Computed values

According to DFT-PBEsol, magnesium oxide has an ε(0) of 10.0. In the lab, it shows a static permittivity of 9.6 (298 K).
At the DFT-PBEsol level, Cs3RbF4 in Pm-3m shows an ε(0) of 10.8.
At the DFT (LDA) level, antifluorite Rb2S in Fm-3m (at 2 GPa) shows an ε(0) of 5.4.
According to DFT-PBE, Na4H3Cl in Pm-3m has an ε(0) of 48.3.
At the DFT-PBEsol level, GaAl2P2Sb in I-4m2 (remark: doubtful) shows an ε(0) of 13.0.
According to DFT-PBEsol, La2Se2S in P-3m1 (remark: doubtful: it relaxed to a cell whose proportions differ from the given one's by over 8%) has an ε(0) of 26.5.
At the DFT-PBEsol level, NaN3 in R-3m shows an ε(0) of 4.9. In experiments on it, the static permittivity is 6.4.
At the DFT-PBEsol level, CdGeN2 in R-3m (remark: doubtful) shows an ε(0) of 48.6.
According to DFT-PBEsol, CdZn2SSe2 in I-4m2 (on the lattice of MgZn2SSe2) (remark: doubtful) has an ε(0) of 10.1.
According to DFT-PBEsol, TiCoBi in F-43m has an ε(0) of 33.6.
According to DFT-PBEsol, KInSe2 in I4/mcm has an ε(0) of 10.2.
According to DFT-PBEsol, KAg3Cl4 in Pm-3m (remark: doubtful) has an ε(0) of 21.8.
According to DFT-PBEsol, half-Heusler TaFeSb has an ε(0) of 35.6.
According to DFT-PBEsol, ScInN2 in R3m has an ε(0) of 12.6.
At the DFT-PBEsol level, ScInAlN3 in P3m1 shows an ε(0) of 33.8.
According to DFT-PBEsol, SrCAs2 in R-3m (remark: doubtful) has an ε(0) of 18.5.
According to DFT-PBEsol, Na3AgBr4 in Pm-3m has an ε(0) of 9.9.
At the DFT-PBEsol level, BeZnS2 in P63mc shows an ε(0) of 8.2.
According to DFT-PBEsol, ScAl2N3 in I-4m2 has an ε(0) of 10.4.
At the DFT-PBEsol level, CaMg2C3N6 in C2/m shows an ε(0) of 8.5.
At the DFT-PBEsol level, BeCdZnTe3 in P3m1 (remark: doubtful) shows an ε(0) of 10.9.
According to DFT (LDA), CdPbSe2 in P-4m2 (remark: doubtful) has an ε(0) of 13.6.
At the DFT-PBEsol level, C in Fd-3m (+1% biaxial strain in the (001) plane) shows an ε(0) of 5.9. In experiments on unstrained C (diamond, Fd-3m), the static permittivity is 5.5.
At the DFT-PBEsol level, Si2P2O in Cmc21 shows an ε(0) of 10.5.